At the DFT (r2SCAN) level, neutral antisite Li on the Mn sublattice in LiZrMn<sub>2</sub>Se<sub>6</sub> (P-3m1, #164) (relative to the pure elements, supercell of 30 atoms) (remark: doubtful: it includes the strain energy of another functional's geometry) shows a defect formation energy of 0.67 eV.
According to hybrid DFT (HSE06), a neutral vacancy on the Ru sublattice in RuPt<sub>2</sub> (I4/mmm, #139) (supercell size: 27 atoms, chemical potential limit: Ru-rich) (remark: doubtful: it includes the strain energy of another functional's geometry) has a defect formation energy of 0.77 eV.
At the PET-MAD-S 1.6 (machine-learned potential) level, a neutral vacancy on the Pb sublattice (site 4 of 4) in Pb<sub>3</sub>Se<sub>2</sub>Te (P2/m, #10) (relative to the pure elements, supercell of 24 atoms) shows a defect formation energy of 1.47 eV.
At the hybrid DFT (HSE06) level, neutral antisite Ge on the Si sublattice (site 1 of 3) in ordered Sn<sub>0.5</sub>Ge<sub>0.25</sub>Si<sub>0.25</sub> (Cm, #8) (relative to the pure elements, supercell of 24 atoms) (remark: doubtful: it includes the strain energy of another functional's geometry) shows a defect formation energy of -0.16 eV.
At the DFT (PBEsol) level, a neutral vacancy on the Al sublattice (site 1 of 3) in ordered In<sub>0.5</sub>Al<sub>0.5</sub>Sb (Pm, #6) (relative to the pure elements, supercell of 48 atoms) (remark: doubtful) shows a defect formation energy of 2.17 eV.
At the hybrid DFT (HSE06) level, a neutral vacancy on the P sublattice (site 5 of 6) in GaAl<sub>4</sub>B<sub>3</sub>P<sub>8</sub> (Cm, #8) (relative to the pure elements, supercell of 32 atoms) (remark: doubtful: it includes the strain energy of another functional's geometry) shows a defect formation energy of 2.55 eV.
At the DFT (r2SCAN) level, a neutral vacancy on the Ga sublattice in ordered In<sub>0.5</sub>Ga<sub>0.5</sub>As (Pmc2<sub>1</sub>, #26) (relative to the pure elements, supercell of 32 atoms) shows a defect formation energy of 3.66 eV.
At the hybrid DFT (HSE06) level, a neutral vacancy on the Fe sublattice (next to 4 Fe and 4 Mn) in MnFe<sub>2</sub>Al (F-43m, #216) (relative to the pure elements, supercell of 32 atoms) (remark: doubtful: it includes the strain energy of another functional's geometry) shows a defect formation energy of -1.58 eV.
At the DFT (PBEsol) level, a neutral vacancy on the Mg sublattice (site 1 of 3) in Mg<sub>3</sub>In<sub>2</sub>SnO<sub>8</sub> (Cm, #8) (relative to the pure elements, supercell of 28 atoms) shows a defect formation energy of 8.73 eV.
According to PET-OMat-S (machine-learned potential), neutral antisite Ti on the Hf sublattice in HfTi<sub>6</sub>Sn<sub>4</sub> (R-3m, #166) (relative to the pure elements, supercell of 44 atoms) has a defect formation energy of 0.39 eV.
According to DFT (PBEsol), a neutral Au-on-Ag antisite in Au6Ag2Ge (Cmmm) (27-atom cell, from the pure elements) (remark: doubtful: the cells may differ in a second way, such as a distortion that only some of them made, so their differences needn't come from the stated change) has a defect formation energy of 0.06 eV.
According to PET-MAD-S 1.6 (machine-learned potential), a neutral vacancy on the Ti sublattice in ordered Hf<sub>0.5</sub>Ti<sub>1.5</sub>C (P-3m1, #164) (relative to the pure elements, supercell of 36 atoms) has a defect formation energy of 4.61 eV.
According to DFT (LDA), neutral antisite Al on the Nb sublattice in NbWAlC (P-3m1, #164) (relative to the pure elements, supercell of 32 atoms) (remark: doubtful: it includes the strain energy of another functional's geometry) has a defect formation energy of 1.71 eV.
At the r2SCAN+SOC level, a neutral vacancy on the Si sublattice (next to 1 Ge, 4 Si, 3 Ta and 2 Ti) in ordered TiTaGe<sub>1.5</sub>Si<sub>2.5</sub> (C2, #5) (relative to the pure elements, supercell of 24 atoms) (remark: doubtful: it includes the strain energy of another functional's geometry) shows a defect formation energy of 1.89 eV.
According to DFT (r2SCAN), neutral antisite Ag on the Ti sublattice (next to 6 Ag and 8 Ti) in Ti<sub>3</sub>Ag<sub>4</sub> (I4/mmm, #139) (supercell size: 35 atoms, chemical potential limit: Ag-rich) (remark: doubtful) has a defect formation energy of 1.16 eV.
According to hybrid DFT (HSE06), a neutral native C interstitial in Si<sub>15</sub>C (Cmm2, #35) (supercell size: 32 atoms, chemical potential limit: Si-rich) (remark: doubtful: it includes the strain energy of another functional's geometry) has a defect formation energy of 1.50 eV.